Calculated properties

With SevenNet-0 (machine-learned potential), we obtain for ScPtAg2 (P4/mmm) an energy of formation of -0.56 eV/atom.
Calculations on F₆InTi (R-3m) with PBEsol yield an energy of formation of -2.77 eV/atom.
Calculations on SrLa3Mg4 (P4/mmm) with PBEsol yield an energy of formation of -0.06 eV/atom.
Calculations on C2H12Tl2N2 (P21/c) with rVV10 yield an energy of formation of 0.13 eV/atom.
Calculations on CoTa (P4/nmm) with WC (remark: doubtful: it includes the strain energy of another functional's geometry) yield an energy of formation of -0.08 eV/atom.
Calculations on Ga₄In₂S₅Se (Cm) with vdW-DF3-opt2 (remark: doubtful: it includes the strain energy of another functional's geometry) yield an energy of formation of -0.63 eV/atom.
With HSE06, we obtain for CaPbTe₂ (P4/mmm) (remark: doubtful: it includes the strain energy of another functional's geometry) an energy of formation of -1.15 eV/atom.
With PET-MAD-S 1.6 (machine-learned potential), we obtain for CIn₄SSe (Imma) an energy of formation of 0.15 eV/atom.